[TASK] an O vacancy near the interface of amorphous HfO2 on amorphous SiO2, 2.0 Å into the amorphous HfO2 from interface 1 (remark: one site in one model; a metastable level in HSE06; the defect moves or rebonds away from this site; a nearby site is lower; a lower state of another sort isn't counted; a lower structure may be missing; the same calculation in HSE06 missed its lab check): transition level above valence band of amorphous HfO2 (+2/+1) = 3.88 eV